At the LC-ωPBE-D3(BJ)/SMD//B3LYP-D4 level, aqueous-phase scission of the silicon–oxygen bond in Si(OSiH$_3$)$_3$-OSiH$_3$ (a molecular model for SiO$_2$) by the HF$_2$⁻ ion (plus 3 explicit H2O, etchant conc. 1 M, proceeding associatively) (remark: this method missed its lab check) shows a free energy of the pre-reaction complex with respect to the isolated reactants at 25 °C of 40.0 kJ/mol, an activation free energy from the separated reactants to the first transition state (Si–F bond formation) at 25 °C of 62.4 kJ/mol, a ΔG(INT1, adduct) at 25 °C relative to separated reactants of 43.9 kJ/mol, a ΔG of the second intermediate vs. separated reactants (adduct, 25 °C) of 44.1 kJ/mol, a free energy of the third transition state (Si-O bond breaking) with respect to the isolated reactants at 25 °C of 60.8 kJ/mol and a ΔG(separated reactants → product complex) at 25 °C of 27.6 kJ/mol.
According to PBE0-D3(BJ)/SMD//B3LYP-D4, aqueous Si-N scission of Si(NH$_2$)$_3$-N(SiH$_3$)$_2$ (SiN cluster model) by 2 HF (3 more waters included explicitly, 1 mol dm⁻³ etchant with its components already associated, proceeds associatively) (remark: this method missed its lab check) has a free energy of the pre-reaction complex with respect to the isolated reactants at 25 °C of -15.1 kJ/mol, an activation free energy from the separated reactants to the first transition state (Si–F bond formation) at 25 °C of 3.4 kJ/mol, a ΔG(INT1, adduct) at 25 °C relative to separated reactants of -40.9 kJ/mol, a G(TS2, 2 H transfers) − G(separated reactants) at 25 °C of -34.2 kJ/mol, a ΔG of the second intermediate vs. separated reactants (adduct, 25 °C) of -59.2 kJ/mol and a G(TS3, Si-F forming) − G(separated reactants) at 25 °C of -44.3 kJ/mol.
According to PBE0-D3(BJ)/SMD//B3LYP-D4, the aqueous cleavage of the B-O bond of B(OH)2-OSi(OH)3 (a cluster model of borosilicate glass) by F⁻ with NH4⁺ (3 further explicit waters, etchant at 1 mol/L, its parts already together, associative path) (remark: this method missed its lab check) has a free energy of the pre-reaction complex with respect to the isolated reactants at 25 °C of 0.9 kJ/mol, an activation free energy from the separated reactants to the first transition state (B–F bond formation) at 25 °C of 36.1 kJ/mol, a relative Gibbs energy of the intermediate adduct (25 °C, separated reactants taken as zero) of 1.3 kJ/mol, a Gibbs energy at 25 °C of the second transition state, where the boron–oxygen bond breaks, referenced to infinitely separated reactants of 57.1 kJ/mol and a ΔG(separated reactants → product complex) at 25 °C of 3.1 kJ/mol.
At the ωB97M-V/SMD//B3LYP-D4 level, the aqueous cleavage of the Si-N bond of Si(OH)3-N(SiH3)2 (a cluster model of silicon nitride) by HO2⁻ (keeping its O-O bond) (plus 3 explicit H2O, etchant conc. 1 M, proceeding associatively) (remark: this method missed its lab check) shows a free energy of the pre-reaction complex with respect to the isolated reactants at 25 °C of -17.1 kJ/mol, an activation free energy from the separated reactants to the first transition state (Si–O bond formation) at 25 °C of 20.4 kJ/mol, a ΔG(INT1, adduct) at 25 °C relative to separated reactants of 8.9 kJ/mol, a ΔG of the second intermediate vs. separated reactants (adduct, 25 °C) of 52.0 kJ/mol and a ΔG(separated reactants → product complex) at 25 °C of -22.6 kJ/mol.
At the ωB97M-V/SMD//B3LYP-D4 level, the aqueous-phase attack of the HF$_2$⁻ ion that cleaves the Si–N bond of Si(NH$_2$)$_3$-NHSiF$_3$ (a cluster representing silicon nitride) (plus 3 explicit H2O, etchant conc. 1 M, proceeding associatively) (remark: this method missed its lab check) shows a free energy of the pre-reaction complex with respect to the isolated reactants at 25 °C of 21.7 kJ/mol, an activation free energy from the separated reactants to the first transition state (Si–F bond formation) at 25 °C of 44.9 kJ/mol, a ΔG(INT1, adduct) at 25 °C relative to separated reactants of -33.1 kJ/mol, a G(TS2, 2 H transfers) − G(separated reactants) at 25 °C of 45.1 kJ/mol, a ΔG of the second intermediate vs. separated reactants (adduct, 25 °C) of 44.6 kJ/mol and a ΔG(separated reactants → product complex) at 25 °C of -10.4 kJ/mol.
According to ωB97M-V/C-PCM//B3LYP-D4, Ga–N hydrolysis (cluster: GaCl$_2$(H$_2$O)-NH$_2$, model for: GaN, reagent and solvent: water) (hydrolysis in pure water, 3 additional explicit water molecules) (remark: this method missed its lab check; includes the metal's uptake of water; the metal may hold too few waters) has a free energy of the pre-reaction complex with respect to the isolated reactants at 25 °C of 15.5 kJ/mol, an activation free energy ΔG‡ for breaking the Ga-N bond at 25 °C (referenced to infinitely separated reactants) of 44.1 kJ/mol and a ΔG(separated reactants → product complex) at 25 °C of 4.2 kJ/mol.
According to r2SCAN-D4/SMD//B3LYP-D4, the aqueous cleavage of the Hf-N bond of Hf(NH2)3-NHHf(NH2)3 (a cluster model of a nitrogen-rich nitride of Hf) by HCl (3 extra explicit H2O, [preassociated etchant] = 1 M, via initial coordination of the entering group to the metal) (remark: this method missed its lab check; includes the metal's uptake of water; the metal may hold too few waters; forms with a further bridge, which can be much lower, were left out) has a free energy of the pre-reaction complex with respect to the isolated reactants at 25 °C of -421.5 kJ/mol, a relative Gibbs energy ΔG of the intermediate (bond uncleaved, incoming non-water group bound to the metal, 25 °C, separated reactants as zero) of -445.8 kJ/mol and a ΔG(separated reactants → product complex) at 25 °C of -402.8 kJ/mol.
At the ωB97M-V/SMD//B3LYP-D4 level, the aqueous cleavage of the Ga-O bond of Ga(OH)2(H2O)-OZn(OH)(H2O)2 (a cluster model of an oxide of In, Ga, Zn or Sn, such as IGZO or ITO) by H2O2 (keeping its O-O bond) (pathway with the entering group first bound to the metal, at 1 M etchant with 3 more explicit waters) (remark: this method missed its lab check; includes the metal's uptake of water; the metal may hold too few waters; forms with a further bridge, which can be much lower, were left out) shows a free energy of the pre-reaction complex with respect to the isolated reactants at 25 °C of -0.9 kJ/mol, a Gibbs free energy of the first transition state (Ga-O bond formation and H transfer) relative to the separated reactants at 25 °C of 38.6 kJ/mol, a relative Gibbs energy ΔG of the intermediate (bond uncleaved, incoming non-water group bound to the metal, 25 °C, separated reactants as zero) of 8.6 kJ/mol, a Gibbs energy at 25 °C of the second transition state, where the gallium–oxygen bond breaks, referenced to infinitely separated reactants of 44.7 kJ/mol and a ΔG(separated reactants → product complex) at 25 °C of 10.0 kJ/mol.
At the PBE0-D3(BJ)/SMD//B3LYP-D4 level, the aqueous cleavage of the Si-N bond of Si(NH2)3-NHSi(OH)3 (a cluster model of silicon nitride) by acid hydrolysis with H3O⁺ (3 further explicit waters, etchant at 1 mol/L, associative path) (remark: this method missed its lab check) shows a free energy of the pre-reaction complex with respect to the isolated reactants at 25 °C of -25.2 kJ/mol, an activation free energy from the separated reactants to the first transition state (Si–O bond formation) at 25 °C of -5.4 kJ/mol, a ΔG(INT1, adduct) at 25 °C relative to separated reactants of -19.3 kJ/mol, a ΔG of the second intermediate vs. separated reactants (adduct, 25 °C) of -9.3 kJ/mol, a G(TS3, 2 H transfers) − ΣG(isolated reactants) at 25 °C of -9.9 kJ/mol and a G$_{rel}$ of the 3rd intermediate (adduct, T = 25 °C, zero at isolated reactants) of -82.6 kJ/mol.
According to PBE0-D3(BJ)/SMD//B3LYP-D4, Si–O hydrolysis (cluster: Si(OH)$_3$-OSiH$_3$, model for: SiO$_2$, reagent and solvent: water) (1 further explicit water, in pure water, associative path) (remark: this method missed its lab check) has a free energy of the pre-reaction complex with respect to the isolated reactants at 25 °C of 10.2 kJ/mol, an activation free energy from the separated reactants to the first transition state (Si–O bond formation) at 25 °C of 101.2 kJ/mol, a relative Gibbs energy of the intermediate adduct (25 °C, separated reactants taken as zero) of 92.2 kJ/mol, a ΔG$_{TS2}$ (Si-O breaking + 2 H transfers, T = 25 °C, relative to the free reactants) of 109.2 kJ/mol and a ΔG(separated reactants → product complex) at 25 °C of 26.4 kJ/mol.
According to ωB97M-V/C-PCM//B3LYP-D4, the NH$_3$-assisted H$_2$O$_2$ oxidation of the Si-Si bond of the Si model cluster Si(SiH$_3$)(OH)$_2$-SiH$_3$ in aqueous solution (3 extra explicit H2O, preassociated etchant at 1 mol/L, multistep oxidation) (remark: this method missed its lab check) has a free energy of the pre-reaction complex with respect to the isolated reactants at 25 °C of 20.0 kJ/mol, an activation free energy from the separated reactants to the first transition state (Si–O bond formation) at 25 °C of 54.6 kJ/mol, a relative Gibbs energy of the intermediate adduct (25 °C, separated reactants taken as zero) of 25.5 kJ/mol, a second transition-state free energy at 25 °C for silicon–oxygen bond formation with hydrogen transfer and cleavage of the Si–Si and O–O bonds, referenced to infinitely separated reactants of 43.4 kJ/mol and a ΔG(separated reactants → product complex) at 25 °C of -528.1 kJ/mol.
At the r2SCAN-D4/SMD//B3LYP-D4 level, Zn–O cleavage by HCl(aq) in Zn(OH)(H$_2$O)$_2$–OSn(OH)$_3$ (In, Ga, Zn or Sn oxide model cluster, e.g. for IGZO or ITO) (3 extra explicit H2O, [preassociated etchant] = 1 M, via initial coordination of the entering group to the metal) (remark: this method missed its lab check; includes the metal's uptake of water; the metal may hold too few waters; forms with a further bridge, which can be much lower, were left out) shows a free energy of the pre-reaction complex with respect to the isolated reactants at 25 °C of -121.4 kJ/mol, an activation free energy from the separated reactants to the first transition state (Zn–Cl bond formation) at 25 °C of -112.8 kJ/mol, a relative Gibbs energy ΔG of the intermediate (bond uncleaved, incoming non-water group bound to the metal, 25 °C, separated reactants as zero) of -146.8 kJ/mol, a Gibbs energy at 25 °C of the second transition state, where the zinc–oxygen bond breaks, referenced to infinitely separated reactants of -124.9 kJ/mol and a ΔG(separated reactants → product complex) at 25 °C of -143.0 kJ/mol.
At the ωB97M-V/C-PCM//B3LYP-D4 level, Si-Ge bond breaking by H2O, with assistance from NH$_3$, in the water-solvated Si(GeH$_3$)(OH)$_2$-GeH$_3$ cluster model of SiGe (plus 3 explicit H2O, etchant conc. 1 M, proceeding associatively) (remark: this method missed its lab check) shows a free energy of the pre-reaction complex with respect to the isolated reactants at 25 °C of 15.6 kJ/mol, a ΔG(INT1, adduct) at 25 °C relative to separated reactants of 54.0 kJ/mol, a Gibbs free energy of the second intermediate (bond cleaved, new group on the central atom) relative to the separated reactants at 25 °C of -1.7 kJ/mol, a free energy of the H-transfer transition state TS3 relative to the isolated reactants at 25 °C of 10.6 kJ/mol and a ΔG(separated reactants → product complex) at 25 °C of -67.0 kJ/mol.
At the LC-ωPBE-D3(BJ)/SMD//B3LYP-D4 level, the aqueous cleavage of the Ge-O bond of GeF3-OSiH3 (a cluster model of SiGe's oxide) by HF with H3O⁺ (3 further explicit waters, etchant at 1 mol/L, its parts already together, associative path) (remark: this method missed its lab check) shows a free energy of the pre-reaction complex with respect to the isolated reactants at 25 °C of 43.6 kJ/mol, a ΔG(INT1, adduct) at 25 °C relative to separated reactants of 4.9 kJ/mol, a Gibbs free energy of TS2 (Ge–O bond formation with H transfer) relative to the separated reactants at 25 °C of 15.2 kJ/mol, a ΔG of the second intermediate vs. separated reactants (adduct, 25 °C) of -7.1 kJ/mol, a G$_{rel}$ of the 3rd intermediate (adduct, T = 25 °C, zero at isolated reactants) of -14.1 kJ/mol and a ΔG(separated reactants → product complex) at 25 °C of -7.6 kJ/mol.
According to ωB97M-V/SMD//B3LYP-D4, the aqueous cleavage of the Ge-N bond of Ge(OH)3-NHGeH3 (a cluster model of germanium oxynitride) by HF with H3O⁺ (3 more waters included explicitly, 1 mol dm⁻³ etchant with its components already associated, proceeds associatively) (remark: this method missed its lab check) has a free energy of the pre-reaction complex with respect to the isolated reactants at 25 °C of -23.1 kJ/mol, a Gibbs free energy of the first transition state (Ge-F bond formation and H transfer) relative to the separated reactants at 25 °C of -18.5 kJ/mol, a relative Gibbs energy of the intermediate adduct (25 °C, separated reactants taken as zero) of -52.0 kJ/mol, a Gibbs energy at 25 °C of the second transition state, where the germanium–nitrogen bond breaks, referenced to infinitely separated reactants of 4.3 kJ/mol and a ΔG(separated reactants → product complex) at 25 °C of -67.8 kJ/mol.
At the PBE0-D3(BJ)/SMD//B3LYP-D4 level, the aqueous cleavage of the Ge-Ge bond of Ge(GeH3)(OH)2-GeH3 (a cluster model of germanium) by F⁻ with NH4⁺ (3 more waters included explicitly, 1 mol dm⁻³ etchant with its components already associated, proceeds associatively) (remark: this method missed its lab check) shows a free energy of the pre-reaction complex with respect to the isolated reactants at 25 °C of 13.9 kJ/mol, an activation free energy from the separated reactants to the first transition state (Ge–F bond formation) at 25 °C of 47.4 kJ/mol, a ΔG(INT1, adduct) at 25 °C relative to separated reactants of 40.6 kJ/mol, a relative Gibbs energy of TS2 (Ge-Ge cleavage, 25 °C, separated reactants = 0) of 108.7 kJ/mol, a Gibbs free energy of the second intermediate (bond cleaved, new group on the central atom) relative to the separated reactants at 25 °C of 99.0 kJ/mol and a free energy of the H-transfer transition state TS3 relative to the isolated reactants at 25 °C of 111.1 kJ/mol.
According to LC-ωPBE-D3(BJ)/SMD//B3LYP-D4, the attack of HF$_2$⁻, accompanied by NH$_4$⁺, that cleaves the Si–O bond of Si(OH)F$_2$-OSiH$_3$ (a molecular model of SiO$_2$) in water (3 more waters included explicitly, 1 mol dm⁻³ etchant with its components already associated, proceeds associatively) (remark: this method missed its lab check) has a free energy of the pre-reaction complex with respect to the isolated reactants at 25 °C of 20.1 kJ/mol, an activation free energy from the separated reactants to the first transition state (Si–F bond formation) at 25 °C of 28.9 kJ/mol, a ΔG(INT1, adduct) at 25 °C relative to separated reactants of -3.1 kJ/mol, a Gibbs energy at 25 °C of the 2nd TS (Si–F bond formation, 3 hydrogen transfers) minus that of the separated reactants of 40.5 kJ/mol, a ΔG of the second intermediate vs. separated reactants (adduct, 25 °C) of -15.8 kJ/mol and a G$_{rel}$ of the 3rd intermediate (adduct, T = 25 °C, zero at isolated reactants) of 17.3 kJ/mol.
At the PBE0-D3(BJ)/SMD//B3LYP-D4 level, the aqueous cleavage of the Si-F bond of Si(OSiH3)3-F (a cluster model of fluorinated SiO2) by water (helped by F⁻) (plus 3 explicit H2O, etchant conc. 1 M, proceeding associatively) (remark: this method missed its lab check) shows a free energy of the pre-reaction complex with respect to the isolated reactants at 25 °C of 27.0 kJ/mol, an activation free energy from the separated reactants to the first transition state (Si–O bond formation) at 25 °C of 55.9 kJ/mol, a ΔG(INT1, adduct) at 25 °C relative to separated reactants of 38.6 kJ/mol, a G(TS2, 2 H transfers) − G(separated reactants) at 25 °C of 45.9 kJ/mol, a ΔG of the second intermediate vs. separated reactants (adduct, 25 °C) of 38.6 kJ/mol and a free energy of the third transition state (Si-F bond breaking) with respect to the isolated reactants at 25 °C of 57.7 kJ/mol.
According to r2SCAN-D4/SMD//B3LYP-D4, the aqueous HCl etch reaction that breaks the Ga-O bond of [Ga(OH)$_3$-OSi(OH)$_3$]⁻ (Ga-silicate model cluster) (3 extra explicit H2O, [preassociated etchant] = 1 M, via initial coordination of the entering group to the metal) (remark: this method missed its lab check; includes the metal's uptake of water; the metal may hold too few waters; forms with a further bridge, which can be much lower, were left out) has a free energy of the pre-reaction complex with respect to the isolated reactants at 25 °C of -36.6 kJ/mol, a relative Gibbs energy ΔG of the intermediate (bond uncleaved, incoming non-water group bound to the metal, 25 °C, separated reactants as zero) of -48.0 kJ/mol, a relative Gibbs energy of TS2 (Ga-O cleavage and H transfer, 25 °C, separated reactants = 0) of -13.6 kJ/mol and a ΔG(separated reactants → product complex) at 25 °C of -37.1 kJ/mol.
At the ωB97M-V/SMD//B3LYP-D4 level, the aqueous cleavage of the Si-O bond of SiH(OH)2-OSiH3 (a cluster model of hydrogen silsesquioxane) by acid hydrolysis with H3O⁺ (plus 3 explicit H2O, etchant conc. 1 M, proceeding associatively) (remark: this method missed its lab check; probably too high, as the hydronium must stay beside the bond) shows a free energy of the pre-reaction complex with respect to the isolated reactants at 25 °C of 35.3 kJ/mol, a Gibbs free energy of the first transition state (Si-O bond formation and H transfer) relative to the separated reactants at 25 °C of 84.0 kJ/mol, a relative Gibbs energy of the intermediate adduct (25 °C, separated reactants taken as zero) of 79.0 kJ/mol, a relative Gibbs energy of TS2 (Si-O cleavage and H transfer, 25 °C, separated reactants = 0) of 83.5 kJ/mol and a ΔG(separated reactants → product complex) at 25 °C of 49.0 kJ/mol.
At the PBE0-D3(BJ)/SMD//B3LYP-D4 level, the aqueous cleavage of the Si-H bond of Si(GeH3)2(SiH3)-H (a cluster model of SiGe) by OH⁻ (3 further explicit waters, etchant at 1 mol/L, associative path) (remark: this method missed its lab check) shows a free energy of the pre-reaction complex with respect to the isolated reactants at 25 °C of 33.4 kJ/mol, an activation free energy from the separated reactants to the first transition state (Si–O bond formation) at 25 °C of 56.9 kJ/mol, a ΔG(INT1, adduct) at 25 °C relative to separated reactants of 31.8 kJ/mol, a Gibbs energy at 25 °C of the second transition state, where the silicon–hydrogen bond breaks, referenced to infinitely separated reactants of 77.3 kJ/mol, a Gibbs free energy of the second intermediate (bond cleaved, new group on the central atom) relative to the separated reactants at 25 °C of 56.2 kJ/mol and a ΔG(separated reactants → product complex) at 25 °C of -47.8 kJ/mol.
At the LC-ωPBE-D3(BJ)/SMD//B3LYP-D4 level, the aqueous cleavage of the Si-O bond of SiF3-OSO2OH (a cluster model of SiO2 in sulfuric acid) by HF2⁻ (plus 3 explicit H2O, etchant conc. 1 M, proceeding associatively) (remark: this method missed its lab check) shows a free energy of the pre-reaction complex with respect to the isolated reactants at 25 °C of -60.4 kJ/mol, a ΔG(INT1, adduct) at 25 °C relative to separated reactants of -110.0 kJ/mol, a Gibbs energy of the Si–O bond-forming transition state (TS2) at 25 °C measured from the reactants at infinite separation of -88.9 kJ/mol, a ΔG of the second intermediate vs. separated reactants (adduct, 25 °C) of -110.9 kJ/mol, a G$_{rel}$ of TS3 (breaking Si···O bond, 2 H transfers, zero at separated reactants, 25 °C) of -93.4 kJ/mol and a ΔG(separated reactants → product complex) at 25 °C of -140.0 kJ/mol.
According to ωB97M-V/C-PCM//B3LYP-D4, the aqueous cleavage of the Ge-Si bond of GeH(OH)2-SiH3 (a cluster model of SiGe) by OH⁻ (3 further explicit waters, etchant at 1 mol/L, associative path) (remark: this method missed its lab check) has a free energy of the pre-reaction complex with respect to the isolated reactants at 25 °C of 10.5 kJ/mol, a Gibbs free energy of the first transition state (Ge-O bond formation and H transfer) relative to the separated reactants at 25 °C of 24.7 kJ/mol, a ΔG(INT1, adduct) at 25 °C relative to separated reactants of 14.5 kJ/mol, a Gibbs energy at 25 °C of the second transition state, where the germanium–silicon bond breaks, referenced to infinitely separated reactants of 64.8 kJ/mol, a Gibbs free energy of the second intermediate (bond cleaved, new group on the central atom) relative to the separated reactants at 25 °C of 58.6 kJ/mol and a free energy of the H-transfer transition state TS3 relative to the isolated reactants at 25 °C of 70.8 kJ/mol.
According to LC-ωPBE-D3(BJ)/SMD//B3LYP-D4, the aqueous cleavage of the Si-O bond of Si(OH)3-OSi(OH)3 (a cluster model of SiO2) by water (helped by H2PO4⁻) (3 further explicit waters, etchant at 1 mol/L, associative path) (remark: this method missed its lab check) has a free energy of the pre-reaction complex with respect to the isolated reactants at 25 °C of -15.3 kJ/mol, a Gibbs free energy of the first transition state (Si-O bond formation and H transfer) relative to the separated reactants at 25 °C of 47.4 kJ/mol, a relative Gibbs energy of the intermediate adduct (25 °C, separated reactants taken as zero) of 42.2 kJ/mol, a relative Gibbs energy of TS2 (Si-O cleavage and H transfer, 25 °C, separated reactants = 0) of 49.3 kJ/mol and a ΔG(separated reactants → product complex) at 25 °C of 1.7 kJ/mol.